Calculated properties

GFN1-xTB (tight binding) run on WNbS3Se (space group P3m1) (remark: without LO-TO splitting) finished: highest phonon wavenumber at q = 0 (without LO–TO splitting) = 433 cm⁻¹
MACE-MPA-0 (machine-learned potential) run on GeHf5N8 (space group F-43m) (remark: without LO-TO splitting) finished: highest phonon wavenumber at q = 0 (without LO–TO splitting) = 780 cm⁻¹
rVV10+U run on BaSrZrPbO6 (space group Pmmm) (remark: without LO-TO splitting) finished: highest phonon wavenumber at q = 0 (without LO–TO splitting) = 725 cm⁻¹
GGA-PBEsol run on O3-NaCrO2 (space group R-3m), -1% uniaxial strain along [1-100] (remark: not the ground state; without LO-TO splitting) finished: highest phonon wavenumber at q = 0 (without LO–TO splitting) = 554 cm⁻¹
PET-MAD-S 1.6 (machine-learned potential) run on CaPb3I8, 2D sheet, +0.75% biaxial strain in its plane (remark: without LO-TO splitting) finished: highest phonon wavenumber at q = 0 (without LO–TO splitting) = 170 cm⁻¹
GGA-PBE run on GaAl2P2As (space group Imm2) (remark: without LO-TO splitting) finished: highest phonon wavenumber at q = 0 (without LO–TO splitting) = 425 cm⁻¹
PET-MAD-S 1.6 (machine-learned potential) run on Hg4SSe2Te (space group P3m1) (remark: without LO-TO splitting) finished: highest phonon wavenumber at q = 0 (without LO–TO splitting) = 238 cm⁻¹
WC run on ZnPbSeTe (space group P3m1) (remark: without LO-TO splitting) finished: highest phonon wavenumber at q = 0 (without LO–TO splitting) = 222 cm⁻¹
PET-OMat-S (machine-learned potential) run on Li3LaBi2 (space group P-3m1), +2% biaxial strain in the (0001) plane (remark: without LO-TO splitting) finished: highest phonon wavenumber at q = 0 (without LO–TO splitting) = 315 cm⁻¹
GGA-PBE run on CV2 (space group P-3m1), +2.25% biaxial strain in the (0001) plane (remark: without LO-TO splitting) finished: highest phonon wavenumber at q = 0 (without LO–TO splitting) = 651 cm⁻¹
MACE-MPA-0 (machine-learned potential) run on 2H-AlP (remark: without LO-TO splitting) finished: highest phonon wavenumber at q = 0 (without LO–TO splitting) = 397 cm⁻¹
PET-MAD-S 1.6+D3(BJ) (machine-learned potential) run on LaAgSeTe (space group R3m) (remark: doubtful: it relaxed to a cell whose proportions differ from the given one's by over 8%; without LO-TO splitting) finished: highest phonon wavenumber at q = 0 (without LO–TO splitting) = 147 cm⁻¹